At the PBE+D3(BJ) level, SiZr2GeO8 in Pmm2 (under 0.5 GPa) (remark: doubtful) shows a hole conductivity effective mass (directional harmonic mean) of 1.324 m₀.
At the PBEsol level, PbAsO3 in Fm-3m (remark: doubtful) shows a hole conductivity effective mass (directional harmonic mean) of 5.774 m₀.
At the PBEsol level, a 2D sheet of Sc2SeTe2 shows a hole conductivity effective mass (directional harmonic mean) of 0.170 m₀.
According to LDA, Zn2STe in P-4m2 has a hole conductivity effective mass (directional harmonic mean) of 0.193 m₀.
According to PBE, Ba2SrTi3O9 in Cm (+0.5% isotropic strain within the (001) plane) (remark: doubtful) has a hole conductivity effective mass (directional harmonic mean) of 1.523 m₀.
At the LDA level, AuBr in P42/ncm (-1.2% biaxial strain in the (001) plane) (remark: doubtful) shows a hole conductivity effective mass (directional harmonic mean) of 0.671 m₀.
According to PBE, Cs2TiCl6 in Fm-3m (at 1.5 GPa) (remark: doubtful) has a hole conductivity effective mass (directional harmonic mean) of 1.927 m₀.
According to PBE, YScAl4N6 in Cm has a hole conductivity effective mass (directional harmonic mean) of 0.483 m₀.